DFT results

r²SCAN run on Sc3As2Se in P-3m1 finished: C33 = 151.1 GPa, C44 = 71.25 GPa, Poisson's ratio (Voigt–Reuss–Hill average) = 0.222, longitudinal sound velocity v_l (polycrystalline) = 5.885 km s⁻¹, shear sound speed (polycrystalline) = 3.517 km s⁻¹, Debye temperature derived from elastic moduli = 422.6 K
vdW-DF2 run on Ru6HfGe4 in P-6m2 finished: computed bandgap energy = 0.0 eV
DFT-LDA run on FeN3O3Br in P63mc, at 3 GPa (remark: doubtful) finished: hole effective mass (harmonic mean over directions) = 2.016 m0
rev-vdW-DF2 run on zirconium molybdenum tin selenide (ZrMo2SnSe8) in P2/m, at 2 GPa finished: electronic density of states near the Fermi level (within about 0.4 eV) = 0.452 states/eV per atom
PET-MAD-S 1.6 (machine-learned potential) run on ordered Hf2In0.5Ga0.5C in R-3m finished: cell volume per atom = 17 Å3/atom
GGA-PBE run on Ni2AgSn2 intermetallic in I41/amd finished: cell volume per atom = 19 Å3/atom
r²SCAN run on Pt3Ni2CuAl6 intermetallic in Cmmm finished: electronic density of states near the Fermi level (within about 0.4 eV) = 0.334 states/eV per atom
r²SCAN run on RuRhNiCo intermetallic in Cmm2 (remark: doubtful) finished: ΔH_f = 0.2 eV per atom